Sr2PtH6(110) slab [Cmce], slab thickness = 5.1 Å by PBEsol -> ionization potential (IP) 4.14 eV